Computed values

1. amorphous InGaZnO4 of low density (5.53 g/cm³), Zn atom (bonded to 5 O; 3.94 Å from the defect) at an O vacancy holding one H (charge -1; as H on metal; the missing O was bonded to 2 In and 1 Ga; nearest metals In at 1.4 Å, In at 2.1 Å, Ga at 2.7 Å, Ga at 3.2 Å and Zn at 3.2 Å): r²SCAN (remark: such values missed their lab check; a learned potential made the glass; it may ionize in a larger cell; metals trap two of the electrons, and in HSE06 such forms are almost never as stable as charge +1) C_Q(⁶⁷Zn) 13.4 MHz, quadrupolar asymmetry parameter ηQ 0.65
2. a-In-Zn-O (cation ratio In:Zn = 1:5), Zn atom (bonded to 4 O at 1.88 to 2.08 Å) (the higher in coupling of 2 such), quenched structure 1, no defects: r²SCAN (remark: such values missed their lab check; a learned potential made the glass) C_Q(⁶⁷Zn) -29.0 MHz, quadrupolar asymmetry parameter ηQ 0.44
3. amorphous 1:2:1 indium-gallium-zinc oxide, Zn atom (bonded to 4 O; 3.37 Å from the defect) at an O vacancy holding one H (charge +1; as H on metal; the missing O was bonded to 3 Ga; nearest metals Ga at 1.7 Å, Ga at 2.7 Å, Zn at 3.2 Å, Ga at 3.3 Å and Zn at 3.5 Å): LAK on r2SCAN geometries (remark: such values missed their lab check; a learned potential made the glass) C_Q(⁶⁷Zn) -26.7 MHz
4. amorphous In-Ga-Zn oxide (In:Ga:Zn = 1:1:2), Zn atom (bonded to 4 O; 3.84 Å from the defect) at interstitial H (charge +1; as a hydroxyl; nearest metals Ga at 2.5 Å, Zn at 2.6 Å, Zn at 2.6 Å, Ga at 2.7 Å and In at 2.7 Å): r²SCAN (remark: such values missed their lab check; a learned potential made the glass) C_Q(⁶⁷Zn) -16.3 MHz, quadrupolar asymmetry parameter ηQ 0.57
5. amorphous In-Zn oxide (In:Zn = 1:3), Zn atom (bonded to 4 O; 3.47 Å from the defect) at an O vacancy (charge 0; the missing O was bonded to 1 In and 3 Zn; nearest metals In at 1.7 Å, Zn at 1.8 Å, Zn at 1.9 Å, Zn at 2.3 Å and Zn at 3.4 Å): LAK on r2SCAN geometries (remark: such values missed their lab check; a learned potential made the glass; the sign means little, as η is near 1) C_Q(⁶⁷Zn) -10.5 MHz
6. a-In-Zn-O (cation ratio In:Zn = 1:1), Zn atom (bonded to 4 O; to 5 O without the defect; 2.03 Å from the defect) at interstitial H (charge -1; as a hydroxyl; nearest metals Zn at 2.0 Å, In at 2.4 Å, In at 2.7 Å, In at 2.7 Å and In at 3.0 Å): LAK on r2SCAN geometries (remark: such values missed their lab check; a learned potential made the glass; metals trap two of the electrons, and in HSE06 such forms are almost never as stable as charge +1) C_Q(⁶⁷Zn) 26.8 MHz
7. amorphous In-Zn oxide (In:Zn = 1:2), Zn atom (bonded to 4 O at 1.95 to 2.02 Å), defect-free, quenched sample 1: r2SCAN with semicore states (remark: such values missed their lab check; a learned potential made the glass) C_Q(⁶⁷Zn) 16.2 MHz
8. amorphous In-Ga-Zn oxide (In:Ga:Zn = 1:1:4), Zn atom (bonded to 4 O at 1.94 to 2.07 Å), defect-free, quenched sample 2: LAK on r2SCAN geometries (remark: such values missed their lab check; a learned potential made the glass) C_Q(⁶⁷Zn) -18.4 MHz